Calculations on rhombohedral VCaO<sub>2</sub> (R-3m, no. 166) (transition: Néel) with r2SCAN+U fit to orders yield a Weiss constant from a fit to ordered spin states of -791 K.